First-principles data

Crystal, Case, Functional, Remark, Energy of the adsorbed products relative to the separated reactants [eV], "Overall reaction energy, separated reactants to separated products [eV]"
amorphous HfO₂ surface with an OH density of 6.7 nm⁻², "reaction O-H* + HfCp(NMe2)3 → O-Hf(C5H5)(NMe2)2* + HNMe2 (HfCp(NMe2)3 = (cyclopentadienyl)tris(dimethylamido)hafnium) at a full inhibitor layer of trimethoxy(phenyl)silane (bound by SiPh(OMe)3 + H* → SiC8H11O2* + CH4O; 2.5 per nm²), less one molecule per cell,, surface cell area 1.19 nm²", ωB97M-V//r2SCAN+rVV10, "not checked against measurements; a surface atom is drawn up, over an unknown barrier; one patch of a glass that a learned potential made; the reference layer relaxed to a lower form", -1.03, -0.62